DFT results

Ti3NbGe5Si3 in P2, neutral germanium vacancy defect (Vac_{Ge}) (next to 8 Ge, 2 Nb, 1 Si and 3 Ti), 36-atom supercell / DFT (LDA) / electronic density of states near the Fermi level (within about 0.4 eV): 0.431 states/eV per atom
Pd5SnSi in P4/mmm, neutral tin vacancy defect (Vac_{Sn}), 28-atom supercell / hybrid DFT (HSE06) / electronic density of states near the Fermi level (within about 0.4 eV): 0.248 states/eV per atom
D019 PuGa3, lead atom occupying a gallium lattice site (Pb_{Ga}), site fraction 1/18 / hybrid DFT (HSE06) (remark: not the ground state) / electronic density of states near the Fermi level (within about 0.4 eV): 0.279 states/eV per atom / spin polarisation of the electronic states near the Fermi level: 2.92 % / total spin moment per cell: 30.19 μB
WSn3S4Se4 in R3m / hybrid DFT (HSE06) / electronic density of states near the Fermi level (within about 0.4 eV): 0.334 states/eV per atom